Calculated properties

[r²SCAN] Mg-Ni compound MgNi in No. 221, (210)-oriented surface: workfunction = 3.81 eV